Relaxed structures from a DFT study of F on C's site at the C core of the 90° Shockley partial in SiC (F-43m)

They can include metastable forms and reference structures, such as a clean host or a free molecule. Learned potentials proposed many of the starting structures, and made any amorphous part.

The defect in the dipole's cell (C287FSi288, charge +1), relaxed in r2SCAN:
576
Lattice="15.0888 -15.1411 0.0158 16.9147 15.1411 -0.0209 0 0 12.3218" pbc="T T T"
C 15.706 -12.926 0.025
Si 17.456 -12.288 0.02
C 12.054 -10.411 0.024
C 17.391 -10.402 0.011
Si 13.838 -9.775 0.018
C 8.444 -7.883 0.024
C 13.823 -7.881 0.011
Si 15.608 -7.254 0.006
Si 10.243 -7.237 0.01
Si 6.6 -4.696 0.017
C 27.796 -2.868 0.038
C 6.523 -2.806 0.012
Si 24.411 -2.524 0.035
Si 2.868 -2.197 0.022
C 2.608 -0.31 0.044
C 14.304 -0.311 -0.003
C 29.28 -0.325 0.025
Si 0.804 0.323 0.024
Si 6.05 0.358 0.022
C 27.256 2.182 0.035
Si 29.045 2.835 0.017
C 18.156 4.733 -0.006
C 23.565 4.656 0.029
C 12.867 4.769 -0.003
Si 25.359 5.333 0.018
Si 14.628 5.382 -0.005
Si 19.952 5.352 0.001
C 19.967 7.249 0.003
C 14.631 7.262 0.001
Si 11.097 7.853 0.007
Si 16.397 7.891 -0.001
Si 21.757 7.884 0.01
C 11.064 9.728 0.026
C 16.355 9.779 0.001
C 21.73 9.785 0.002
Si 12.807 10.383 0.013
Si 18.123 10.41 0
C 18.021 12.299 -0.001
Si 14.44 12.927 0.01
Si 27.441 0.29 0.058
Si 10.917 0.501 0.134
Si 23.554 2.726 0.067
Si 8.816 0.503 1.165
C 9.41 -2.732 1.45
C 20.03 -10.371 1.53
C 16.491 -7.884 1.545
C 21.772 -7.887 1.528
Si 18.26 -7.255 1.54
Si 23.541 -7.301 1.538
C 18.292 -5.371 1.536
C 23.528 -5.446 1.539
C 12.969 -5.347 1.548
Si 20.065 -4.762 1.534
Si 9.368 -4.659 1.512
Si 14.775 -4.726 1.543
C 20.166 -2.873 1.523
C 14.886 -2.833 1.541
Si 21.946 -2.289 1.541
Si 16.705 -2.202 1.529
Si 11.34 -2.149 1.524
C 22.368 -0.412 1.473
C 16.959 -0.316 1.514
Si 18.791 0.309 1.483
Si 30.164 0.321 1.548
C 3.259 2.226 1.542
C 13.651 2.223 1.532
C 18.975 2.198 1.516
C 8.45 2.317 1.464
Si 20.808 2.798 1.523
Si 4.982 2.899 1.52
Si 10.201 2.946 1.519
Si 15.428 2.854 1.531
C 15.496 4.741 1.534
C 20.855 4.702 1.536
C 10.22 4.796 1.53
Si 6.696 5.395 1.503
Si 11.987 5.385 1.535
Si 17.275 5.371 1.534
C 11.984 7.253 1.543
C 17.288 7.262 1.538
Si 13.743 7.883 1.539
Si 19.07 7.891 1.54
C 13.701 9.765 1.544
C 19.037 9.787 1.541
Si 15.455 10.404 1.54
Si 20.818 10.429 1.541
C 15.354 12.29 1.538
Si 17.099 12.934 1.536
C 16.877 14.825 1.535
C 13.051 -12.927 1.571
Si 14.816 -12.292 1.566
C 14.739 -10.403 1.558
Si 11.143 -9.79 1.567
Si 16.507 -9.772 1.552
C 11.134 -7.878 1.555
Si 7.547 -7.23 1.565
Si 12.934 -7.247 1.552
C 7.55 -5.298 1.553
Si 25.267 -4.817 1.59
C 25.196 -2.903 1.633
C 3.82 -2.815 1.564
Si 26.909 -2.227 1.591
Si 5.607 -2.146 1.574
C 26.547 -0.377 1.604
C 5.333 -0.259 1.619
C 11.761 -0.297 1.585
Si 3.478 0.341 1.574
Si 13.505 0.331 1.551
C 24.45 2.076 1.641
Si 26.307 2.758 1.586
C 26.256 4.682 1.558
Si 22.662 5.319 1.565
C 22.672 7.243 1.55
Si 24.214 0.216 2.045
C 9.094 -0.276 2.893
Si 8.602 -2.103 3.023
C 19.603 -0.338 3.026
Si 21.422 0.257 2.98
Si 7.579 2.943 3.013
C 7.58 4.799 3.038
C 15.714 -12.925 3.105
Si 17.465 -12.288 3.102
C 12.062 -10.406 3.104
C 17.395 -10.403 3.091
Si 13.843 -9.772 3.098
Si 19.15 -9.764 3.081
C 8.444 -7.88 3.104
C 13.828 -7.879 3.091
C 19.131 -7.891 3.078
Si 15.611 -7.252 3.085
Si 20.893 -7.281 3.073
Si 10.24 -7.224 3.091
C 15.649 -5.362 3.08
C 20.902 -5.421 3.074
C 10.258 -5.298 3.075
Si 22.664 -4.855 3.083
Si 12.083 -4.699 3.087
Si 17.433 -4.734 3.075
Si 6.651 -4.637 3.098
C 22.678 -3.027 3.082
C 27.824 -2.881 3.1
C 12.168 -2.802 3.093
C 17.546 -2.845 3.067
C 6.644 -2.67 3.097
Si 2.862 -2.199 3.098
Si 14.028 -2.187 3.083
Si 19.338 -2.225 3.058
C 2.62 -0.308 3.098
C 14.305 -0.304 3.101
C 29.324 -0.321 3.077
Si 0.82 0.324 3.089
Si 10.867 0.348 3.087
Si 16.113 0.327 3.07
Si 27.489 0.298 3.071
C 21.686 2.147 3.077
C 11.017 2.239 3.054
C 16.291 2.215 3.066
C 27.272 2.192 3.11
C 5.823 2.348 3.072
Si 18.092 2.843 3.059
Si 29.052 2.841 3.092
Si 12.791 2.857 3.067
C 12.846 4.74 3.072
C 18.162 4.736 3.069
C 23.561 4.667 3.122
Si 25.362 5.338 3.099
Si 9.342 5.397 3.065
Si 14.617 5.368 3.073
Si 19.959 5.357 3.075
C 9.336 7.254 3.07
C 14.625 7.252 3.076
C 19.977 7.263 3.078
Si 11.099 7.861 3.081
Si 16.393 7.886 3.077
Si 21.772 7.902 3.085
C 11.074 9.732 3.095
C 16.353 9.775 3.079
C 21.761 9.826 3.08
Si 12.818 10.381 3.085
Si 18.12 10.408 3.079
C 18.018 12.297 3.075
Si 14.458 12.929 3.075
Si 6.012 0.497 3.221
Si 23.553 2.743 3.179
Si 24.343 -2.34 3.265
C 23.868 -0.518 3.823
Si 8.107 0.507 4.252
C 22.323 -0.502 4.405
C 8.439 2.318 4.548
Si 14.817 -12.295 4.647
C 14.739 -10.405 4.639
C 20.029 -10.367 4.63
Si 11.157 -9.769 4.643
Si 16.507 -9.773 4.632
C 11.143 -7.866 4.631
C 16.49 -7.886 4.626
C 21.777 -7.884 4.613
Si 18.259 -7.257 4.619
Si 23.545 -7.29 4.627
Si 7.545 -7.228 4.643
Si 12.938 -7.242 4.629
C 18.287 -5.376 4.616
C 23.545 -5.433 4.63
C 7.549 -5.299 4.638
C 12.973 -5.347 4.622
Si 20.058 -4.771 4.612
Si 9.365 -4.66 4.627
Si 14.776 -4.726 4.619
C 20.137 -2.894 4.606
C 3.803 -2.834 4.632
C 14.889 -2.837 4.615
C 9.403 -2.732 4.621
Si 21.903 -2.332 4.6
Si 26.969 -2.26 4.646
Si 11.297 -2.151 4.648
Si 16.701 -2.202 4.606
Si 5.572 -2.147 4.635
C 26.772 -0.369 4.614
C 16.954 -0.317 4.599
Si 13.442 0.342 4.638
Si 18.76 0.315 4.571
Si 30.183 0.318 4.617
C 3.253 2.227 4.632
C 13.64 2.225 4.611
C 18.959 2.204 4.598
Si 15.425 2.85 4.606
Si 20.783 2.817 4.601
Si 4.979 2.905 4.624
Si 10.195 2.9 4.592
C 15.493 4.739 4.612
C 20.845 4.717 4.616
C 26.285 4.723 4.638
C 10.216 4.767 4.599
Si 22.652 5.338 4.643
Si 6.698 5.395 4.589
Si 11.982 5.375 4.612
Si 17.275 5.367 4.611
C 11.981 7.247 4.618
C 17.287 7.258 4.617
C 22.667 7.255 4.629
Si 13.743 7.875 4.617
Si 19.068 7.886 4.619
C 13.706 9.752 4.619
C 19.032 9.78 4.618
Si 15.457 10.4 4.619
Si 20.812 10.42 4.619
C 15.362 12.289 4.616
Si 17.108 12.933 4.617
C 16.903 14.826 4.614
C 13.049 -12.93 4.653
Si 25.298 -4.825 4.666
C 25.287 -2.972 4.713
C 5.16 -0.285 4.688
C 11.581 -0.267 4.689
Si 3.416 0.333 4.658
C 24.577 2.142 4.745
Si 26.357 2.825 4.662
Si 25.036 0.266 5.002
C 7.824 -0.286 5.964
Si 21.487 0.264 6.014
C 17.535 -2.845 6.148
Si 19.327 -2.222 6.133
Si 8.318 -2.138 6.096
C 19.624 -0.338 6.078
Si 16.102 0.325 6.136
Si 27.585 0.269 6.141
C 16.283 2.214 6.146
C 21.69 2.16 6.12
C 5.873 2.253 6.149
C 11.074 2.346 6.147
Si 18.083 2.843 6.14
Si 7.588 2.929 6.101
C 7.579 4.785 6.123
Si 9.344 5.38 6.139
C 9.339 7.236 6.145
C 15.711 -12.926 6.19
Si 17.461 -12.286 6.184
C 12.057 -10.409 6.185
C 17.395 -10.398 6.173
Si 13.84 -9.774 6.179
Si 19.148 -9.747 6.163
C 8.443 -7.877 6.185
C 13.824 -7.88 6.171
C 19.136 -7.872 6.159
Si 15.608 -7.253 6.166
Si 20.904 -7.262 6.153
Si 10.242 -7.234 6.171
C 15.643 -5.362 6.162
C 20.926 -5.386 6.154
C 10.272 -5.325 6.154
Si 22.697 -4.796 6.166
Si 6.599 -4.694 6.178
Si 12.091 -4.712 6.162
Si 17.428 -4.735 6.155
C 22.756 -2.908 6.162
C 27.845 -2.913 6.179
C 6.522 -2.804 6.173
C 12.197 -2.821 6.158
Si 2.871 -2.198 6.184
Si 14.035 -2.195 6.155
C 2.616 -0.31 6.21
C 14.302 -0.311 6.154
C 29.371 -0.335 6.167
Si 0.817 0.322 6.191
Si 6.048 0.358 6.184
C 27.275 2.163 6.197
Si 23.543 2.767 6.212
Si 29.052 2.837 6.179
Si 12.826 2.9 6.151
C 18.156 4.733 6.153
C 23.551 4.686 6.186
C 12.867 4.769 6.154
Si 25.354 5.34 6.174
Si 14.629 5.381 6.154
Si 19.951 5.354 6.157
C 14.631 7.261 6.159
C 19.966 7.252 6.162
Si 11.102 7.847 6.164
Si 16.398 7.89 6.158
Si 21.755 7.886 6.168
C 11.081 9.71 6.185
C 16.356 9.777 6.161
C 21.729 9.787 6.162
Si 12.825 10.357 6.163
Si 18.123 10.409 6.161
C 18.024 12.298 6.161
Si 14.472 12.911 6.162
Si 24.525 -2.328 6.301
Si 10.918 0.5 6.294
C 25.072 -0.509 6.77
Si 8.817 0.502 7.326
C 26.584 -0.494 7.527
C 9.41 -2.732 7.611
C 22.137 -0.385 7.595
Si 18.756 0.311 7.641
C 8.451 2.315 7.625
C 13.053 -12.933 7.734
Si 14.817 -12.294 7.729
C 14.738 -10.405 7.719
C 20.03 -10.372 7.691
Si 11.133 -9.799 7.723
Si 16.506 -9.773 7.713
C 11.129 -7.884 7.714
C 16.489 -7.886 7.706
C 21.773 -7.89 7.689
Si 12.93 -7.251 7.712
Si 18.258 -7.255 7.7
Si 23.543 -7.308 7.696
Si 7.545 -7.227 7.726
C 23.54 -5.459 7.699
C 12.965 -5.35 7.708
C 18.287 -5.373 7.695
C 7.549 -5.296 7.714
Si 20.058 -4.761 7.69
Si 9.367 -4.659 7.673
Si 14.769 -4.728 7.702
C 20.139 -2.874 7.678
C 3.819 -2.816 7.728
C 14.878 -2.835 7.701
Si 21.905 -2.279 7.675
Si 26.963 -2.332 7.721
Si 16.692 -2.204 7.687
Si 5.607 -2.146 7.737
Si 11.341 -2.15 7.685
C 11.763 -0.298 7.746
C 16.938 -0.317 7.675
Si 3.478 0.34 7.74
Si 13.508 0.33 7.712
Si 30.175 0.315 7.71
C 3.259 2.226 7.706
C 13.652 2.223 7.693
C 18.962 2.198 7.676
Si 26.27 2.734 7.725
Si 20.79 2.807 7.677
Si 4.982 2.898 7.682
Si 10.202 2.943 7.68
Si 15.429 2.852 7.692
C 15.496 4.741 7.696
C 20.847 4.709 7.697
C 26.243 4.668 7.711
C 10.22 4.791 7.69
Si 22.652 5.332 7.724
Si 6.695 5.393 7.663
Si 11.989 5.378 7.694
Si 17.276 5.369 7.696
C 11.987 7.241 7.702
C 17.287 7.261 7.701
C 22.667 7.251 7.713
Si 13.744 7.875 7.702
Si 19.069 7.89 7.703
C 13.707 9.754 7.709
C 19.036 9.786 7.704
Si 15.458 10.397 7.704
Si 20.818 10.428 7.704
C 15.362 12.283 7.705
Si 17.105 12.93 7.703
C 16.883 14.822 7.707
Si 25.288 -4.858 7.757
C 25.266 -3.016 7.834
C 5.333 -0.26 7.782
C 24.373 2.105 7.8
Si 23.875 0.234 7.935
C 9.095 -0.277 9.055
Si 21.33 0.263 9.141
Si 19.147 -9.768 9.241
C 19.127 -7.895 9.238
Si 15.605 -7.257 9.245
Si 20.888 -7.287 9.23
C 15.642 -5.367 9.24
C 20.894 -5.428 9.229
C 10.257 -5.301 9.236
Si 22.656 -4.868 9.224
Si 12.081 -4.702 9.248
Si 17.424 -4.738 9.233
C 22.661 -3.041 9.206
C 17.529 -2.85 9.227
Si 14.027 -2.189 9.246
Si 19.312 -2.228 9.214
Si 8.602 -2.104 9.185
C 19.546 -0.339 9.198
C 29.261 -0.334 9.213
Si 10.869 0.347 9.249
Si 16.114 0.324 9.24
Si 27.408 0.269 9.167
C 21.655 2.15 9.24
C 11.018 2.237 9.216
C 16.291 2.213 9.231
C 27.24 2.164 9.248
C 5.823 2.346 9.233
Si 18.091 2.839 9.226
Si 29.036 2.825 9.243
Si 7.579 2.94 9.174
Si 12.792 2.856 9.23
C 12.846 4.738 9.236
C 18.162 4.734 9.234
C 7.579 4.794 9.198
Si 9.342 5.389 9.225
Si 14.617 5.367 9.237
Si 19.958 5.355 9.24
C 9.336 7.243 9.229
C 14.623 7.252 9.244
C 19.977 7.261 9.243
Si 11.105 7.834 9.246
Si 16.392 7.885 9.242
C 16.351 9.774 9.246
C 21.761 9.825 9.243
Si 18.118 10.407 9.244
C 18.015 12.296 9.244
Si 14.456 12.917 9.239
C 15.711 -12.928 9.269
Si 17.463 -12.29 9.264
C 12.048 -10.42 9.262
C 17.392 -10.406 9.252
Si 13.835 -9.781 9.257
C 8.441 -7.885 9.264
C 13.821 -7.887 9.251
Si 10.237 -7.228 9.251
Si 6.651 -4.637 9.261
C 27.831 -2.896 9.278
C 12.167 -2.804 9.255
C 6.644 -2.671 9.259
Si 24.339 -2.378 9.336
Si 2.86 -2.2 9.263
C 2.613 -0.309 9.266
C 14.306 -0.305 9.267
Si 0.811 0.322 9.26
Si 23.511 2.763 9.314
C 23.546 4.677 9.287
Si 25.352 5.331 9.254
Si 21.771 7.902 9.25
C 11.087 9.688 9.264
Si 12.82 10.359 9.254
Si 6.013 0.496 9.383
C 23.819 -0.547 9.698
Si 8.107 0.506 10.413
C 22.317 -0.522 10.502
Si 21.882 -2.351 10.715
C 8.44 2.317 10.709
Si 6.696 5.389 10.748
C 13.03 -12.935 10.809
Si 14.806 -12.301 10.806
C 14.731 -10.41 10.799
C 20.027 -10.37 10.791
Si 11.151 -9.778 10.802
Si 16.501 -9.777 10.792
C 11.138 -7.873 10.791
C 16.484 -7.89 10.786
C 21.771 -7.892 10.771
Si 18.253 -7.262 10.778
Si 23.54 -7.304 10.781
Si 7.545 -7.232 10.805
Si 12.935 -7.247 10.79
C 12.972 -5.351 10.783
C 18.279 -5.381 10.774
C 23.531 -5.448 10.78
C 7.549 -5.303 10.8
Si 25.29 -4.862 10.803
Si 20.046 -4.78 10.764
Si 9.365 -4.662 10.788
Si 14.775 -4.729 10.781
C 25.255 -2.996 10.831
C 20.122 -2.901 10.754
C 3.802 -2.835 10.795
C 14.89 -2.839 10.78
C 9.403 -2.734 10.782
Si 26.939 -2.27 10.804
Si 11.298 -2.152 10.81
Si 16.703 -2.205 10.774
Si 5.572 -2.147 10.797
C 26.679 -0.368 10.774
C 16.959 -0.319 10.777
Si 3.415 0.332 10.82
Si 13.443 0.342 10.803
Si 18.767 0.311 10.759
Si 24.951 0.282 10.772
Si 30.114 0.314 10.784
C 3.252 2.225 10.793
C 13.64 2.224 10.775
C 18.96 2.2 10.771
Si 15.426 2.849 10.77
Si 20.782 2.81 10.775
Si 26.351 2.815 10.817
Si 4.978 2.903 10.785
Si 10.195 2.898 10.754
C 15.493 4.738 10.775
C 20.846 4.71 10.786
C 26.274 4.708 10.793
C 10.215 4.765 10.762
Si 22.651 5.332 10.812
Si 11.982 5.37 10.779
Si 17.275 5.366 10.775
C 11.982 7.24 10.789
C 22.667 7.25 10.796
C 17.287 7.257 10.78
Si 13.741 7.876 10.787
Si 19.068 7.885 10.783
C 13.7 9.759 10.797
C 19.033 9.779 10.781
Si 15.452 10.404 10.787
Si 20.812 10.419 10.782
C 15.347 12.296 10.788
Si 17.096 12.934 10.783
C 16.86 14.826 10.777
C 5.16 -0.286 10.85
C 11.581 -0.268 10.852
C 24.552 2.107 10.876
C 7.825 -0.286 12.125
F 24.466 -0.729 12.197
Si 21.595 0.24 12.205
Si 19.143 -9.752 12.323
C 19.128 -7.881 12.319
Si 20.893 -7.277 12.312
C 15.646 -5.362 12.323
C 20.901 -5.408 12.31
C 10.272 -5.326 12.315
Si 22.66 -4.846 12.315
Si 12.092 -4.712 12.324
Si 17.432 -4.736 12.317
C 22.684 -2.97 12.296
C 12.198 -2.821 12.32
C 17.548 -2.845 12.313
Si 14.038 -2.195 12.319
Si 19.348 -2.226 12.3
Si 8.319 -2.139 12.257
C 19.69 -0.346 12.258
Si 16.105 0.325 12.305
C 21.714 2.139 12.291
C 16.285 2.214 12.311
C 5.874 2.253 12.309
C 11.074 2.347 12.309
Si 18.085 2.843 12.308
Si 7.588 2.929 12.262
Si 12.825 2.901 12.314
C 7.578 4.786 12.284
Si 9.343 5.382 12.301
C 9.335 7.24 12.307
